{"compound": "orthorhombic HfNbO8TiZr", "space_group": "Pmmm", "method": "rSCAN", "net spin moment [μ_B/atom]": 0.04}
{"compound": "FeNi3B2", "space_group": "Fmm2", "system": "(110) surface, 3.6 Å film", "method": "LDA", "remark": "not the ground state", "net spin moment [μ_B/atom]": 0.52}
{"compound": "Ir2Ni", "system": "(0001) film, about 13 Å thick ({111} on the underlying cubic axes), with Pd for the outermost Ir", "method": "r2SCAN", "net spin moment [μ_B/atom]": 0.43}
{"compound": "rhombohedral Ce2I2Te", "space_group": "R-3m", "system": "2D sheet, number of layers: 1", "method": "PBE+D3(BJ)", "net spin moment [μ_B/atom]": 0.48}
{"compound": "trigonal AsEuPZn2 (11-20) surface", "space_group": "P3m1", "system": "film 6.1 angstroms in thickness", "method": "PBEsol", "net spin moment [μ_B/atom]": 1.40}
{"compound": "hexagonal CoCu", "space_group": "P-6m2", "method": "PBE", "net spin moment [μ_B/atom]": 0.79}
{"compound": "rhombohedral MnPSe3", "space_group": "R-3", "system": "2D sheet, layer count 2", "method": "r²SCAN+rVV10", "remark": "not the ground state", "net spin moment [μ_B/atom]": 1.00}
{"compound": "FeB", "space_group": "Pnma", "system": "(001) surface, 7.9 Å film", "method": "PBEsol", "net spin moment [μ_B/atom]": 0.80}
{"compound": "hexagonal BiMn", "space_group": "P63/mmc", "method": "WC", "net spin moment [μ_B/atom]": 1.75, "lab value": "saturation moment per atom = 1.92 μB (NiAs type, low-temperature phase)"}
{"compound": "tetragonal O4TaV", "space_group": "I-4m2", "method": "HSE06", "net spin moment [μ_B/atom]": 0.33}
{"compound": "rhombohedral CoRh (10-10) surface", "space_group": "R-3m", "system": "film 5.3 angstroms in thickness", "method": "LDA", "net spin moment [μ_B/atom]": 1.11}
{"compound": "rhombohedral AlCo (10-10) surface", "space_group": "R-3m", "system": "film 6.2 angstroms in thickness", "method": "PBE", "net spin moment [μ_B/atom]": 0.34}